Calculated properties

[optB88-vdW//rev-vdW-DF2] Al(acac)Cl adsorbed on Al/Ir-terminated IrAl(110), acac: acetylacetonate (remark: the same calculation in rev-vdW-DF2 missed its lab check): formation energy with Al(s), CH4(g), H2O(g), HCl(g) and H2(g) as reference species = -0.28 eV
[HISS] an interstitial N2 molecule in amorphous In-Ga-Zn oxide (In:Ga:Zn = 2:1:1), at a site beside a void where it rests at charge 0 as an N2 molecule, with N bonded to Zn at 2.40 Å, and N bonded to no metal, Fermi level at the conduction band minimum, against N2 gas (remark: a learned potential made the glass; not checked against measurements; without dispersion; one site in one model): energy required to form the defect in charge state 0 = 1.57 eV
[rev-vdW-DF2] SiHN(CH3)2 adsorbed on Sc/Si-terminated ScSi(010) (axes c < a < b) (remark: this method missed its lab check; the program warned about an electronic state): formation energy referenced to gas-phase CH4, NH3, SiH4 and H2 = 0.30 eV
[rev-vdW-DF2] CHC(CH)N/CoSi2(111) (Si-terminated, Si precoverage 16.1 nm⁻²), in-plane cell area 1.12 nm² (remark: this method missed its lab check on clean surfaces): formation energy referenced to gas-phase CH4, NH3 and H2 = 5.74 eV, adsorption energy difference from the bare surface (positive if weaker) = 1.37 eV
[r2SCAN+rVV10//rev-vdW-DF2] CHCHCCHCH adsorbed on Si-terminated NiSi2(111) (remark: the same calculation in rev-vdW-DF2 missed its lab check): formation energy w.r.t. CH4(g) + H2(g) = 6.28 eV
[RPBE//rev-vdW-DF2] c-C(CH2CH3)CH2CHCHCHCH/Mo(111) (remark: the same calculation in rev-vdW-DF2 missed its lab check): formation energy w.r.t. CH4(g) + H2(g) = 8.25 eV
[r²SCAN] interstitial F in amorphous InGaZnO4 of low density (4.75 g/cm³), at a site where it rests at charge -1 as a fluoride ion, with F bonded to In at 2.17 Å, In at 2.25 Å, Fermi level at the conduction band minimum, against ½F2 (remark: a learned potential made the glass; not checked against measurements; one site in one model): energy required to form the defect in charge state -1 = -3.34 eV
[r2SCAN+rVV10//rev-vdW-DF2] Rh adatom on I-precovered Rh(111) (4.0 I/nm²), in-plane cell area 1.01 nm² (remark: the same calculation in rev-vdW-DF2 missed its lab check on clean surfaces; the slab's lower magnetic state isn't used): formation energy with respect to Rh(s) = 1.28 eV, adsorption energy difference from the bare surface (positive if weaker) = -0.34 eV